DFT results

## CdHgO2 (Pmmn)
DFT (LDA) results
remark: doubtful: it includes the strain energy of another functional's geometry
ΔE_mix vs. Pnma HgO and Pnma CdO: 75.20 meV per atom

## AcNaTe₂ (R3̄m, no. 166)
DFT-r2SCAN results
unit cell dimension a: 4.776 angstrom
c lattice constant: 22.59 angstrom
theoretical density: 5.641 g cm⁻³
average nearest-neighbor distance ⟨dNN⟩: 3.338 angstrom
mean interatomic distance between actinium and its 6 nearest neighbouring atoms: 3.339 angstrom